Simulation summary

* NiPdAuZn (F-43m): DFT (r2SCAN) Re ε$_{r}$ at 633 nm wavelength -0.97, ε$_{2}$ at 633 nm 16
* ZrNiAl-type ErPdAl: DFT (r2SCAN) Re ε$_{r}$ at 633 nm wavelength -0.62, ε$_{2}$ at 633 nm 14
* hexagonal TiFe$_{6}$Sn$_{6}$ (P6/mmm, #191): DFT (r2SCAN) Re ε$_{r}$ at 633 nm wavelength 1.9, ε$_{2}$ at 633 nm 31
* orthorhombic Sc$_{4}$MgSb$_{5}$ (Immm, #71): r2SCAN+rVV10 Re ε$_{r}$ at 633 nm wavelength 8.0, ε$_{2}$ at 633 nm 15
* hexagonal Zr$_{3}$RuAl$_{3}$Si$_{2}$ (P$\bar{6}$2m, #189): DFT (r2SCAN) Re ε$_{r}$ at 633 nm wavelength 6.0, ε$_{2}$ at 633 nm 21
* tetragonal BaNiAl$_{6}$ (P4/mmm, #123): DFT (r2SCAN) Re ε$_{r}$ at 633 nm wavelength 6.1, ε$_{2}$ at 633 nm 18
* Mg2AgGe (P4/mmm): DFT (r2SCAN) Re ε$_{r}$ at 633 nm wavelength -24, ε$_{2}$ at 633 nm 10
* orthorhombic Pd$_{3}$Pt$_{3}$Sn$_{2}$ (Pmmm, #47): DFT (r2SCAN) Re ε$_{r}$ at 633 nm wavelength -3.3, ε$_{2}$ at 633 nm 40
* cubic TiNbFeCo (F$\bar{4}$3m, #216): DFT (r2SCAN) Re ε$_{r}$ at 633 nm wavelength 8.6, ε$_{2}$ at 633 nm 26
* Ni2RhTe4 (Imma): DFT (r2SCAN) Re ε$_{r}$ at 633 nm wavelength -0.75, ε$_{2}$ at 633 nm 17
* Y4RhSeS2 (P2/m): DFT (r2SCAN) Re ε$_{r}$ at 633 nm wavelength 6.5, ε$_{2}$ at 633 nm 5.5
* Y6Sb2TeSe3 (C2/m): r2SCAN+rVV10 Re ε$_{r}$ at 633 nm wavelength 2.1, ε$_{2}$ at 633 nm 4.6